First-principles data

Formula  Symmetry  Functional  Elastic shear modulus [GPa]  Young's modulus [GPa]
NbRuSi₂  Pbam  DFT (r2SCAN)  109  280
Ni₆ZnGa₅  P6̄m2  DFT (r2SCAN)  74  189
VB₃  P6₃/mmc  DFT (r2SCAN)  237  553
Gd₃Lu₄ScH₈O₈  P1  DFT (r2SCAN)  46  119
CsHf₂S₄  P2₁/m  DFT (r2SCAN)  20  52
Mg3VS4  R-3m  r2SCAN+rVV10  61  148
Sc₂HfC₂I  P6₃/mmc  DFT (r2SCAN)  84  203
Ca₄Ga₂As₂Te₃  R3̄m  r2SCAN+rVV10  32  79
La₂TeO₆  P321  DFT (r2SCAN)  30  81
HfFeSi₂  Pbam  DFT (r2SCAN)  112  270
MgAl₂SnN₄  Pc  DFT (r2SCAN)  96  243
ordered Ge₀.₅Si₀.₅O₂  C2  DFT (r2SCAN)  29  66
ZrNb₅C₆  C2/m  DFT (r2SCAN)  207  504
AgAlO₂  P6₃/mmc  DFT (PBEsol)  65  172
Ag3CrF6  P21/c  DFT (r2SCAN)  9  25
Li₄SrCu₃F₁₂  Im3̄  DFT (r2SCAN)  45  113
Y₃Pd  Pnma  DFT (r2SCAN)  19  51
CaY₈Bi₇Te₂₄  R3m  DFT (r2SCAN)  9  24
Ge₇As  P3̄m1  r2SCAN+rVV10  51  122
Hf8Ti25Si15  I422  DFT (r2SCAN)  93  229
GaZr4N4  R3m  DFT (r2SCAN)  116  295
NaTa10Nb4W7Bi2  P4/mmm  DFT (r2SCAN)  44  119
Cu₂NbSi  Cmcm  DFT (LDA)  93  243
ThTe  I4₁md  r2SCAN+rVV10  34  90
TcTe₇S₄O₂₇F  P1  r2SCAN+rVV10  19  48
TmAuS₂  R3̄m  DFT (r2SCAN)  12  35
Al₃VO₆  C2/c  r2SCAN+U  101  260
NiSc₇I₁₂  R3̄  r2SCAN+rVV10  18  43
K₃NaZn₁₂O₁₄  Pm  r2SCAN+rVV10  33  88
CsSc₃O₅  R32  DFT (r2SCAN)  58  149
Ba4Mn2O7  Cmce  DFT (r2SCAN)  48  123
CsLaIr₄Si₄  P4/nmm  DFT (r2SCAN)  41  104